zircon-type VLuO4 by HSE06 → E_f -3.11 eV/atom
V2NbScP2 (space group I4mm, tetragonal) by OFR2 → E_f -1.01 eV/atom
HfCu5Al (space group P4/mmm) by rSCAN (remark: doubtful: it includes the strain energy of another functional's geometry) → E_f 0.10 eV/atom
CuSi (space group Pm-3m, cubic) by LDA → E_f 0.29 eV/atom
NbHf3C2N2 (space group P-6m2, hexagonal) by SevenNet-l3i5 (machine-learned potential) → E_f -1.11 eV/atom
SnPdAg (space group R-3m, rhombohedral) by BEEF-vdW (remark: doubtful: it includes the strain energy of another functional's geometry) → E_f -0.18 eV/atom
WMo3O12 (space group Pm, monoclinic) by r2SCAN → E_f -2.12 eV/atom
Sc5Al2N7 (space group R-3m) by LDA (remark: doubtful: it includes the strain energy of another functional's geometry) → E_f -2.13 eV/atom
Zn3Mg2S4Te (space group R3m, rhombohedral) by MACE-MPA-0 (machine-learned potential) → E_f -0.88 eV/atom
ZnRa2SeO6 (space group Fm-3m, cubic) by r2SCAN → E_f -1.80 eV/atom
Ca6GeO8 (space group Fm-3m, cubic) by PBEsol → E_f -2.81 eV/atom
Pd3Ba2P (space group Pmm2, orthorhombic) by MS0 (remark: doubtful: it includes the strain energy of another functional's geometry) → E_f -0.69 eV/atom